{"formula": "aqueous conversion of [WO2(C4H3O5)(OH)]²⁻ (distorted octahedral, singlet, ligand bound by 1 alcohol O and 2 carboxyl O) to [WO2(C4H3O5)(OH)(H2O)]²⁻ (octahedral, singlet, ligand bound by 1 alcohol O and 1 carboxyl O)", "case": "balanced by liquid water; ligand, in any protonation state: L-malate", "xc": "LC-ωPBE-D3(BJ)/SMD//B3LYP-D4 with no outer waters", "remark": "not checked against measurements", "standard-state Gibbs free energy change (25 °C) [kJ/mol]": 23.4}